ωB97M-V//ωB97X-D3(BJ) gives gaseous Ti(NMe2) (name: (dimethylamido)titanium) (remark: not checked against measurements) an anion vertical detachment energy of 0.78 eV.

r2SCAN ΔSCF on r2SCAN+rVV10 geometries predicts that a surface Ta atom (bonded to 5 N, and to As of the adsorbate; 0.6 Å below the adsorbate-free surface's top heavy atom; one of 2 alike) beside reacted AsH3 (split into AsH2 (on Ta) and H (on Ta)) on TaN(100) (cubic, clean, distorted) (surface coverage 0.65 nm⁻²) (remark: its lab check passed, but had no case like this; the thin slab distorts; the surface is metastable, as it has a lower form; the slab is probably too thin, so it may be 0.4 eV off; other products may be lower) has a core-level Ta 4f7/2 binding-energy shift (relative to the substrate's own line) of -0.30 eV, an initial-state part of the Ta 4f7/2 shift (relative to the substrate's own line) of -0.40 eV and a final-state (screening) part of the Ta 4f7/2 shift (relative to the substrate's own line) of 0.10 eV.

HSE06 on r2SCAN geometries predicts that an O atom (bonded to 1 Ga and 3 Zn; 3.95 Å from the defect) at an O vacancy (charge 0; the missing O was bonded to 1 In, 1 Ga and 1 Zn; nearest metals Ga at 1.5 Å, Zn at 1.7 Å, In at 2.1 Å, Ga at 2.8 Å and Ga at 3.3 Å) in underdense amorphous InGaZnO4 of density 5.53 g/cm³ (remark: such values missed their lab check; a learned potential made the glass) has a quadrupole coupling C_Q of ¹⁷O of -4.05 MHz.

PW6B95-D3(BJ)//ωB97X-D3(BJ) predicts that the bimolecular gas-phase exchange MoO2I2 + Al(CH3)3 → MoO2(CH3)I + Al(CH3)2I (remark: not checked against measurements) has a reaction enthalpy at 298 K of -30.8 kJ/mol.

r2SCAN+rVV10 predicts that a bismuth substitutional on tungsten in tungstenite (WS2) (P63/mmc, No. 194) (remark: a lower state may be missing; the spin is unsure) has a unpaired electrons (charge 0) of 1 and a local moment on the Bi atom (charge 0, in its PAW sphere) of 0.03 μB.

LDA predicts that Sm-doped m-Hf0.5Zr0.5O2 (P21/c), 6.25 cat% Sm, with 1.56% compensating O vacancies (zero pressure, one Hf15Zr15Sm2O63 SQS) has a mean static permittivity (at fixed strain) of 18.3, a lowest principal static permittivity (at fixed strain) of 15.4, a middle principal static permittivity (at fixed strain) of 18.8 and a highest principal static permittivity (at fixed strain) of 20.6.

r2SCAN+rVV10//rev-vdW-DF2 gives SiBrI3 adsorbed on Si-terminated TaSi2(10-12) (remark: the same calculation in rev-vdW-DF2 missed its lab check on binding energies; some starts fell apart, so it may be short-lived) a harmonic free energy of adsorption at 10 Pa (200 °C) of 0.64 eV, a harmonic free energy of adsorption at 10 Pa (300 °C) of 0.91 eV and a harmonic free energy of adsorption at 10 Pa (400 °C) of 1.18 eV.

r2SCAN+rVV10 gives dicarbonyl(methylcyclopentadienyl)(nitrosyl)molybdenum adsorbed on TiN(111) covered by a complete O layer continuing the N sublattice, with H on one third of the O atoms (0.93 nm² periodic slab model) a shortest distance from the molecule's O to the surface's H of 1.86 Å and a net Bader charge of the adsorbed molecule of 0.02 e.

RPBE on rescaled r2SCAN geometries gives an unsupported (110) film with a thickness of 2.95 nm, made of cubic AlRu (Pm-3m, No. 221) (thickness: 14 atomic layers, top-side adsorbate: ordered O at 7.9 atoms/nm², temperature: 300 K, transport direction: [001]) (remark: not checked against measurements; functionals differ widely on its moments) a ballistic conductance per width (Fermi level shifted by -0.2 eV) of 46.8 G₀/nm, a ballistic conductance per width (Fermi level shifted by -0.1 eV) of 45.4 G₀/nm, a ballistic conductance per width (Fermi level shifted by +0.1 eV) of 41.7 G₀/nm and a ballistic conductance per width (Fermi level shifted by +0.2 eV) of 36.9 G₀/nm.

r2SCAN on HSE06 geometries predicts that an arsenic substitutional on gallium in GaN (charge +1, spin 1/2, about C3v symmetry, nucleus: Ga with 4 N at 1.93 to 1.94 Å, 1.93 Å from the atom with the most spin, mean of 3 alike) (remark: this charge is never the stable one) has a quadrupole coupling eQVzz/h of ⁶⁹Ga of -5.38 MHz and a net spin on the atom (in its Voronoi cell) of 0.001 electrons.

r2SCAN+rVV10 gives the band of the antisymmetric Si-O stretch of O bonded to two Si (one mode per cell) at the reacting site before the step O-SiHCl2* + H2O → O-SiHCl(OH)* + HCl (earlier: SiHCl3 binds at O-H and loses Cl as HCl) on OH-terminated amorphous SiO2 (4.1 OH nm⁻²) (slab model with a cell area of 1.5 nm²) (remark: one small patch, and a learned potential made the glass) a mean length of the stretching bonds of 1.612 Å, a Cartesian force constant between the bond's two atoms (along the bond) of 27.6 eV/Å² and a share of the named motion in the band of 73 %.

r2SCAN-D4//ωB97X-D3(BJ) predicts that the gas-phase ion-pair formation e⁻ + SiPh(OMe)2 → Si(OMe)2⁺ + Ph⁻ + e⁻ (remark: not checked against measurements) has a thermochemical threshold energy at 0 K of 9.63 eV.